Calculated properties

Bi2TeS5 in Cmcm (scheme: MBD-FI, parts: layers) was studied in HSE06+TS (on r2SCAN+rVV10's structures, with its gain from restacking), where its exfoliation energy from HSE06 with the Tkatchenko–Scheffler correction equals 21.4 meV Å⁻².
A rubidium dopant on a magnesium site in tetragonal Zn3MgSe4 in #121 was studied in r2SCAN, against HSE06's band edges, where its acceptor level above the VBM equals 0.99 eV and its ionisation energy of the defect's deepest level with respect to the closer band edge equals 0.99 eV.
cubic TcGe63 in #215 was studied in DFT-r2SCAN (remark: the magnetic order is undecided), where its largest local moment equals 0.73 μ_B, its saturation magnetization equals 0.01 T and its E(lowest non-FM order) − E(FM) equals -3 meV per magnetic atom.
Within DFT-r2SCAN, tetragonal Y4NS3 in #139 is found to have a density of 4.91 g/cc, an E_hull (compound itself excluded from the hull) of 99 meV atom⁻¹, a cohesive energy Ec of 5.86 eV per atom and a DOS(EF) of 0.34 per eV per atom.